Q: What does optB88-vdW//rev-vdW-DF2 give for SiH2Cl2 adsorbed on Ni/Si-terminated NiSi(111) precovered with 1.7 CH2CHCH2 per nm² (1.16 nm² cell) (remark: the same calculation in rev-vdW-DF2 missed its lab check on clean surfaces)?
A: The E_ads (negative if bound) is -0.53 eV and the shift in adsorption energy vs. the clean surface (positive if weaker) is -0.04 eV.

Task: estimate the RPBE-D3//r2SCAN+rVV10 result for RuO₄/monolayer WS₂, freestanding (molecular adsorption, coverage 0.72 nm⁻²) (remark: not checked against measurements).
Answer: adsorption energy E_ads (negative = exothermic) -0.47 eV

Task: estimate the rev-vdW-DF2 result for N₂H₄ on Rh(211) with 1.7 hfac nm⁻² preadsorbed (1.78 nm² cell, hfac: hexafluoroacetylacetonate) (remark: this method missed its lab check on clean surfaces; the layer rearranges into a higher form than its reference, and a lower one may exist; the layer has a lower arrangement that the search missed; the search may have missed a lower arrangement of the layer).
Answer: E_ads (negative if bound) -2.39 eV

Q: What does rev-vdW-DF2 give for the Si₂Cl₆ adsorbate on the Si termination of Mo₃Si(110) with an existing PF₃ adlayer (3.0 PF₃ nm⁻²) (slab cell with a surface area of 1.35 nm²) (remark: this method missed its lab check on clean surfaces)?
A: The E_ads (negative if bound) is -0.59 eV.

Task: estimate the optB88-vdW//rev-vdW-DF2 result for atomic I on acac-precovered Ir(111) (3.1 acac/nm²) (1.61 nm² cell, acac: acetylacetonate) (remark: the same calculation in rev-vdW-DF2 missed its lab check on clean surfaces; the layer has a lower arrangement that the search missed; the search may have missed a lower arrangement of the layer).
Answer: E_ads (negative if bound) -2.45 eV

Q: What does rev-vdW-DF2 give for CH3C(CH2)CH3 adsorbed on Mo(110) precovered with 23.2 B per nm² (1.12 nm² cell) (remark: this method missed its lab check on clean surfaces)?
A: The E_ads (negative if bound) is -1.57 eV and the shift in adsorption energy vs. the clean surface (positive if weaker) is 0.03 eV.

Q: What does RPBE//rev-vdW-DF2 give for SiH3N(CH3)2 adsorbed on Si-terminated tetragonal WSi2(112) precovered with 14.5 Si per nm² (1.24 nm² cell) (remark: the same calculation in rev-vdW-DF2 missed its lab check on clean surfaces; the search may have missed a lower arrangement of the layer)?
A: The E_ads (negative if bound) is -0.11 eV and the shift in adsorption energy vs. the clean surface (positive if weaker) is 0.13 eV.

Q: What does rev-vdW-DF2 give for NiCp2 adsorbed on bare TiN(100) (molecular adsorption, coverage 0.86 nm⁻²) (remark: the same calculation in r2SCAN+rVV10 missed its lab check; partly dissociated, with a bond stretched by over 18%; at best metastable, as a reacted form is lower in r2SCAN+rVV10)?
A: The adsorption energy E_ads (negative = exothermic) is -2.05 eV.